crystal	symmetry	system	functional	remark	result
RbHg₂AsSe	#119	at the lattice parameters of RbCd₂AsSe	PBEsol	-	average nearest-neighbor distance 2.746 Å; Hg-site bond length averaged over the 3 nearest neighbours 2.607 Å
LiSbTi₂S₆	#146	under uniaxial strain of +1.5% in the [0001] direction, other dimensions fixed	PBE	-	average nearest-neighbor distance 2.434 Å; smallest first-neighbour distance of sulfur 2.373 Å; first-shell S bond distance (max.) 2.826 Å
VNbO₄	#4	under uniaxial strain of +3% in the [100] direction, other dimensions fixed	PBEsol	-	average nearest-neighbor distance 1.995 Å; smallest first-neighbour distance of niobium 1.989 Å; first-shell Nb bond distance (max.) 2.016 Å
WVS2Te2	-	sheet, +3% biaxial strain in its plane	PBE	-	average nearest-neighbor distance 2.513 Å; thickness d from the bottommost to the topmost atom 3.215 Å; smallest first-neighbour distance of tungsten 2.413 Å; first-shell W bond distance (max.) 2.436 Å
MgZnSiO₄	#24	under uniaxial strain of +1.5% in the [010] direction, other dimensions fixed	PBEsol	-	average nearest-neighbor distance 1.743 Å; smallest first-neighbour distance of silicon 1.647 Å; first-shell Si bond distance (max.) 1.654 Å
NaBe₂Ge₂	#129	at the lattice parameters of CaBe₂Ge₂	r²SCAN	-	average nearest-neighbor distance 2.472 Å; Na-site bond length averaged over the 16 nearest neighbours 3.114 Å
ScAg	#221	at the lattice parameters of LaAg	r²SCAN	-	average nearest-neighbor distance 3.305 Å; Sc-site bond length averaged over the 8 nearest neighbours 3.305 Å
GaAlP₂	#156	at the lattice parameters of GaAlAs₂	PBEsol	-	average nearest-neighbor distance 2.452 Å; P-site bond length averaged over the 4 nearest neighbours 2.456 Å
RuCu	#221	at the lattice parameters of NiCu	PBEsol	-	average nearest-neighbor distance 2.415 Å; Ru-site bond length averaged over the 8 nearest neighbours 2.415 Å
Al₃GaP₂As₂	#42	at the lattice parameters of Al₃InP₂As₂	PBE	-	average nearest-neighbor distance 2.461 Å; Ga-site bond length averaged over the 4 nearest neighbours 2.488 Å
MgZnGe2O6	R3	-2.4% uniaxial strain along [11-20], other dimensions held	PBEsol	-	average nearest-neighbor distance 1.891 Å; smallest first-neighbour distance of germanium 1.854 Å; first-shell Ge bond distance (max.) 1.962 Å
NbTi3O8	C222	+1% biaxial strain in the (001) plane, other dimensions held	PBE	-	average nearest-neighbor distance 1.982 Å; smallest first-neighbour distance of oxygen 1.960 Å; first-shell O bond distance (max.) 2.027 Å
AgTlSe	#62	at the lattice parameters of AgTlTe	r²SCAN	-	average nearest-neighbor distance 2.925 Å; Se-site bond length averaged over the 4 nearest neighbours 2.918 Å
Ba₄HfZrTi₂O₁₂	#38	under biaxial strain of +2% in the (100) plane, other dimensions fixed	PBE	-	average nearest-neighbor distance 2.160 Å; smallest first-neighbour distance of zirconium 2.097 Å; first-shell Zr bond distance (max.) 2.210 Å
Hg2AsBr	P3m1	-	PBEsol	doubtful	average nearest-neighbor distance 2.644 Å
YAlO₃	#160	at the lattice parameters of ScAlO₃	r²SCAN	-	average nearest-neighbor distance 1.945 Å; Y-site bond length averaged over the 3 nearest neighbours 2.414 Å
KBr	-	atomically thin sheet	PBE	-	average nearest-neighbor distance 3.291 Å; thickness d from the bottommost to the topmost atom 3.432 Å; cell parameter a 4.651 Å; K-site bond length averaged over the 5 nearest neighbours 3.298 Å
NbW₂Mo	#35	under biaxial strain of -3% in the (010) plane, other dimensions fixed	PBEsol	-	average nearest-neighbor distance 2.647 Å; smallest first-neighbour distance of tungsten 2.629 Å; first-shell W bond distance (max.) 3.163 Å
Ga₂STe₂	-	atomically thin sheet, at the lattice parameters of Sb₂STe₂	PBEsol	-	average nearest-neighbor distance 2.715 Å; thickness d from the bottommost to the topmost atom 5.969 Å; first-shell ⟨d⟩ at the Ga site 2.764 Å
Zn₂CdO₃	#36	under biaxial strain of +3% in the (001) plane, other dimensions fixed	PBE	-	average nearest-neighbor distance 2.078 Å; smallest first-neighbour distance of oxygen 2.038 Å; first-shell O bond distance (max.) 2.294 Å
CoNiCu	#156	under uniaxial strain of -3% in the [1-100] direction, other dimensions fixed	PBE	-	average nearest-neighbor distance 2.443 Å; smallest first-neighbour distance of copper 2.447 Å; first-shell Cu bond distance (max.) 2.554 Å
Ir₂Co₅Ni	#12	under uniaxial strain of +1.6% in the [100] direction, other dimensions fixed	PBEsol	-	average nearest-neighbor distance 2.522 Å; smallest first-neighbour distance of iridium 2.525 Å; first-shell Ir bond distance (max.) 2.567 Å
β-Li₂TiO₃	#15	under biaxial strain of +2% in the (100) plane, other dimensions fixed	PBE	-	average nearest-neighbor distance 2.017 Å; smallest first-neighbour distance of oxygen 1.969 Å; first-shell O bond distance (max.) 2.299 Å
IrPt₂NiAl₄	#25	at the lattice parameters of IrCo₂NiAl₄	PBEsol	-	average nearest-neighbor distance 2.450 Å; Pt-site bond length averaged over the 8 nearest neighbours 2.532 Å